{"formula": "a-InGaZnO₄ (low density, 5.53 g/cc)", "case": "O atom (bonded to 1 In, 1 Ga and 2 Zn; 3.61 Å from the defect) at interstitial H (charge -1; as H on metal; nearest metals Zn at 1.7 Å, In at 1.9 Å, Zn at 2.9 Å, In at 2.9 Å and In at 3.4 Å)", "xc": "LAK on r2SCAN geometries", "remark": "such values missed their lab check; a learned potential made the glass; usually not the lowest form at this charge", "¹⁷O quadrupole coupling C_Q (eQV_zz/h) [MHz]": -3.42}